formula  symmetry  system  functional  remark  result
H-passivated Si(100)-2×1 (one H on every dimer atom) after H-to-F exchange at an areal density of 3.4 nm⁻²  -  recoil ejection of F from the surface, F knocked outward at 0° to the surface normal, no atom higher, 1 F-Si bond to the substrate, 1.18 nm² supercell at 0 K  HSE06 on r2SCAN geometries  the same calculation in r2SCAN missed its lab check on differences between elements' cohesive energies  frozen-atom removal energy (to take neutral F far away with every atom frozen) 5.70 eV
amorphous indium gallium zinc oxide with an atomic ratio of In:Ga:Zn = 1:2:1  -  O vacancy (charge +1; the missing O was bonded to 2 Ga and 1 Zn; nearest metals Ga at 1.6 Å, Zn at 2.6 Å, Ga at 2.7 Å, Ga at 2.9 Å and Ga at 3.1 Å)  HSE06 on r2SCAN geometries  not checked against measurements; a learned potential made the glass; this form is never the stable one in HSE06  standard deviation of the whole ESR pattern from In, Ga and H hyperfine splittings 129.4 mT; standard deviation of the whole ESR pattern from In, Ga and H hyperfine splittings (without the nucleus that adds most) 8.3 mT; participation ratio of the spin (as a share of a cell of about 170 atoms) 0.022
O on Se's site in free-standing monolayer WSe2 (2H) under 2% biaxial compression  -  -  rev-vdW-DF2  -  most stable charge with Fermi level in mid gap 0.00 e
sapphire (alumina)  -  N-C pair (N_O–C_O), charge +1, spin 1, about C1 symmetry, nucleus: Al with 5 O at 1.86 to 1.98 Å and 1 N at 1.96 Å, 2.76 Å from the atom with the most spin  PBEsol on HSE06 geometries  the ground state is unsure  quadrupole coupling eQVzz/h of ²⁷Al 3.15 MHz; net spin on the atom (in its Voronoi cell) 0.030 electrons
isolated system of one neutral silver atom and one neutral cadmium atom  -  lowest-energy spin-unrestricted solution found  scalar-relativistic LDA  unlike r2SCAN's  net number of unpaired spins (0.45 Å apart) 1; net number of unpaired spins (1.2 Å apart) 1
the reaction C2H5* → CH3* + CH2* on Sc/Si-terminated ScSi(010) (axes c < a < b)  -  -  RPBE//rev-vdW-DF2  not checked against measurements; the program warned about an electronic state  reaction energy (each species adsorbed separately) 0.66 eV
electron-induced loss of a singly charged chlorine cation from gas-phase CHClI2 leaving neutral CHI2 and 2 free electrons  -  -  r2SCAN-D4//ωB97X-D3(BJ)  -  thermochemical threshold energy at 0 K 15.97 eV
amorphous In-Ga oxide (In:Ga = 3:1)  -  O atom (bonded to 2 In and 2 Ga at 1.92 to 2.61 Å), defect-free, quenched sample 4  HSE06 on r2SCAN geometries  such values missed their lab check; a learned potential made the glass  quadrupole coupling C_Q of ¹⁷O -2.16 MHz
amorphous In-Zn-O with In:Zn = 1:2  -  O atom (neighbours Zn at 1.97 Å (which has 4 O), Zn at 2.00 Å (4 O), Zn at 2.02 Å (5 O), In at 2.09 Å (4 O); 3.1 Å from the defect) at an O vacancy (charge +1; the missing O was bonded to 2 In and 2 Zn; nearest metals In at 2.0 Å, Zn at 2.1 Å, In at 2.2 Å, Zn at 2.9 Å and Zn at 3.5 Å)  LAK on r2SCAN geometries  a learned potential made the glass; it may ionize in a larger cell; this form is never the stable one in HSE06  net s spin on the atom (in its PAW sphere) 0.005 electrons; net p spin on the atom (in its PAW sphere) 0.038 electrons
Ir/N/Ir sandwich with fcc (111) leads and an N coverage of 3.5 atoms/nm²  -  stacking from bottom to top, close-packed rows parallel, leads aligned  PBEsol + SOC + Landauer transport  the same calculation in r2SCAN missed its lab check on sharp joins of pure metals; an idealized interface  specific resistance 0.287 fΩ m²; mean electron reflection probability 34.2 %; Landauer conductance per area 1.192 ×10¹⁵ S/m²
zinc-blende gallium phosphide  -  interstitial H atom (H_i), charge 0, spin 1/2, about C3v symmetry, nucleus: Ga with 4 P at 2.35 to 2.38 Å and 1 H at 2.53 Å, 3.9 Å from the atom with the most spin, mean of 3 alike  DD-PBE0 on HSE06 geometries  this charge is never the stable one  net spin on the atom (in its Voronoi cell) 0.031 electrons
TiB  Pnma  (101) top surface, current in that plane and perpendicular to [010], single crystal with fully diffuse surfaces  r2SCAN + a Boltzmann size-effect model  not checked against measurements; its bulk resistivity comes from a calculation that missed its lab check  square-wire resistivity at 295 K (5 nm wide) 64.2 μΩ cm; square-wire resistivity at 295 K (10 nm wide) 43.5 μΩ cm; square-wire resistivity at 295 K (20 nm wide) 33.3 μΩ cm